Simulation summary

NiAs-type PtBi(11-20) surface, sites: 2 | the study of adsorption in the RPA (on RPBE's orbitals and structures) | energy of CO on one atom less that at its best other site, in the RPA 0.06 eV